First-principles data

| crystal | symmetry | case | theory | result |
|---|---|---|---|---|
| Fe$_{3}$Ge$_{4}$SiY$_{2}$ | C2/c | - | PBE | formation energy -0.52 eV per atom |
| AgGaSn | I4mm | +2% biaxial strain in the (001) plane | r²SCAN | density of states within about 0.2 eV of the Fermi level 0.382 states/eV per atom |
| Cl$_{8}$NbSb | C2/m | under 2 GPa pressure | PBE+D3(BJ) | volume 24.2 Å³ per atom |
| Ge$_{2}$Pd$_{3}$PtSi$_{2}$ | Pm | shear strain of +2.25% between the [010] and [001] directions | r²SCAN | mean distance to the nearest neighbour 2.445 Å; shortest distance from Si to its first shell of neighbours 2.406 Å; longest distance from Si to its first shell of neighbours 2.950 Å |